Computed values

triclinic BaCaH4 [P-1, triclinic], (100) surface plane by DFT (r2SCAN) → ionization potential 4.8 eV